{"compound": "Se vacancy with added NH near the interface of amorphous HfO2 on monolayer WSe2", "system": "1.6 Å from interface 1 in monolayer WSe2", "method": "TASK", "remark": "one site in one model; a metastable level in HSE06; the passivant doesn't stay bonded at the defect; the same calculation in HSE06 missed its lab check", "transition level above valence band of monolayer WSe2 (-1/-2) [eV]": 1.28}
{"compound": "O vacancy near the interface of amorphous Al2O3 on monolayer WSe2", "system": "z = 4.9 Å into a-Al2O3 (z = 0 at interface 2), bonding neighbors: 3 Al", "method": "HISS", "remark": "one site in one model; one charge is only metastable; not converged with the cell's size; a lower structure may be missing; the same calculation in HSE06 missed its lab check", "transition level above valence band of monolayer WSe2 (+2/+1) [eV]": 2.21}
{"compound": "Se vacancy near the interface of hexagonal BN on monolayer WSe2", "system": "1.6 Å from interface 1 in monolayer WSe2", "method": "HSE06+D3(BJ)", "remark": "one site in one model; one charge is only metastable; includes a wider rearrangement of the stack; this method missed its lab check", "transition level above valence band of monolayer WSe2 (-1/-2) [eV]": 1.99}